crystal, symmetry, case, functional, remark, result
H_i in the interfacial region of Al₂O₃ on Si(001), -, "0.0 Å into the amorphous Al2O3 from interface 2, the lower (001) face of Si against Al2O3, bonded to 1 Si at charge +1, bonded to 1 Si at charge -1, Fermi level at the VBM of Si, against H2 molecules", DFT-HSE06, one site in one model; not checked against measurements, "formation energy, charge state +1 0.33 eV; formation energy, charge state -1 0.78 eV"
4H-SiC, P63mc, "Cl on C's site next to interstitial H, on the quasi-cubic site of C, net spin 1 μB at charge +1 and 0 μB at charge 0, in a metastable form at charge 0", DD-r²SCAN, depends on the cell's size, configuration coordinate displacement ΔQ for the +1/0 transition 1.06 amu^½ Å; maximum displacement of any atom between the q = +1 and q = 0 geometries 0.14 Å
amorphous In-Ga mixed oxide with a molar In-to-Ga ratio of 3:1, -, "In atom (bonded to 5 O and 1 H; to 6 O without the defect; 2.01 Å from the defect) at an O vacancy holding one H (charge -1; as H on metal; the missing O was bonded to 4 In; nearest metals In at 2.0 Å, In at 2.3 Å, In at 2.3 Å, In at 2.3 Å and In at 3.6 Å)", HSE06 on r²SCAN geometries, "such values missed their lab check, which had only other elements; a learned potential made the glass; it may ionize in a larger cell; metals trap two of the electrons, and in HSE06 such forms are almost never as stable as charge +1", ¹¹⁵In C_Q -137 MHz
hydroxylated α-Al₂O₃(0001) (15.3 bridging OH nm⁻²), -, "reaction O-AlMeCl* + O → O-AlCl(CH2)* + OH (hydrogen abstraction by a radical; following O-H* + AlMe2Cl → O-AlMeCl* + CH4; the grafted Al is bonded to one O and two OH of the surface), 1.37 nm² cell", transition-state theory on HSE06-D3(BJ)//r²SCAN+rVV10, not checked against measurements, log10 of the rate constant (s⁻¹) for reaction from the adsorbed state at 100 °C 11.0; log10 of the rate constant (s⁻¹) for reaction from the adsorbed state at 200 °C 11.4; log10 of the rate constant (s⁻¹) for reaction from the adsorbed state at 300 °C 11.6; log10 of the rate constant (s⁻¹) for reaction from the adsorbed state at 400 °C 11.8
amorphous indium gallium zinc oxide with an atomic ratio of In:Ga:Zn = 1:2:1, -, "Ga atom (bonded to 5 O at 1.83 to 2.05 Å), defect-free, quenched sample 5", HSE06 on r²SCAN geometries, such values missed their lab check; a learned potential made the glass, ⁷¹Ga NMR quadrupolar coupling parameter C_Q -21.6 MHz
β-Si3N4, P63/m, "Al on Si's site next to Mg on Si's site, in its lowest form at each charge", HSEsol, not checked against measurements, "min eig(P_ij), elastic dipole tensor, q = -1, E_F − E_VBM = 0 (positive for expansion) 8.9 eV; middle eigenvalue of the elastic dipole tensor, charge state -1, E_F at the valence band maximum (positive for lattice expansion) 16.2 eV; P_1 in the -1 charge state for E_F = E_v (elastic dipole principal values ordered P_1 ≥ P_2 ≥ P_3, positive for dilatation of the crystal) 25.6 eV"
wurtzite AlN, #186, "S_N–Si_Al, in its lowest form at each charge", DFT-HSE06, the pair may not be bound; not checked against measurements, "min eig(P_ij), elastic dipole tensor, q = +2, E_F − E_VBM = 0 (positive for expansion) 5.6 eV; middle eigenvalue of the elastic dipole tensor, charge state +2, E_F at the valence band maximum (positive for lattice expansion) 7.6 eV; P_1 in the +2 charge state for E_F = E_v (elastic dipole principal values ordered P_1 ≥ P_2 ≥ P_3, positive for dilatation of the crystal) 23.1 eV"
SiO₂ on biaxially strained Si₀.₇₅Ge₀.₂₅(110) (in-plane lattice constant of Si), -, "Si dangling bond (backed by three Si, a centre of the Pb family) near the interface, 0.9 Å into the Si0.75Ge0.25 from interface 1, total charge 0, reaction: Si• + H2 → Si-H + H", HISS, one path at one site in one model; the same calculation in HSE06 missed its lab check, reaction energy at infinite separation of reactants and products 1.03 eV